{"compound": "L12 Fe₃Ge", "method": "PBEsol", "length of lattice vector a [Å]": 3.597, "mass density [g/cm^3]": 8.568, "mean nearest-neighbour distance [Å]": 2.544, "smallest interatomic separation [Å]": 2.544, "measured": "a = 3.66 Å (cubic L1_2 (ε1))"}